{"compound": "FeNbF6", "space_group": "Fm-3m", "system": "+1% biaxial strain in the (001) plane, other dimensions held", "method": "GGA-PBEsol", "lowest zone-centre optic mode frequency (negative when imaginary) [cm-1]": 55.85}
{"compound": "Ga2Al2Te5Se", "space_group": "No. 8", "method": "r2SCAN+D3(BJ)", "V/N [A^3/atom]": 28.1}
{"compound": "CaSnS2", "space_group": "No. 129", "system": "Pmn2₁ symmetry before optimization", "method": "vdW-DF3-opt2", "calculated bandgap [eV]": 0.38}
{"compound": "Zr3TeSe5", "space_group": "No. 157", "method": "r2SCAN+D3(BJ)", "V/N [A^3/atom]": 26.7}